DFT results

Q: What does LAK give for LiFeNb$_{2}$O$_{6}$ [Pmm2] (at 8 GPa)?
A: The average DOS within approximately ±0.2 eV of the Fermi level is 0.200 states/eV per atom, the spin polarization near E$_{F}$ is -83.46 % and the largest local magnetic moment (spin contribution) is 3.443 μB.

Q: What does PBEsol give for MnCoPd$_{2}$ [Pmmm] (+2.4% biaxial strain in the (100) plane, other dimensions held)?
A: The average DOS within approximately ±0.2 eV of the Fermi level is 0.892 states/eV per atom, the average v$_{F}$ is 2.969 10⁵ m/s, the spin polarization near E$_{F}$ is -65.09 % and the largest local magnetic moment (spin contribution) is 3.827 μB.